Computed values

| Crystal | Case | Method | Bader charge of the reacting Cl atom at the transition state [e] |
|---|---|---|---|
| Cl-covered Ni(111) (1.2 Cl atoms per nm² on the terrace) | etch step *NiCl + *Cl → NiCl2(g) (the Ni is an adatom, and takes Cl from the terrace), 0.83 nm² supercell | r2SCAN+rVV10 | -0.55 |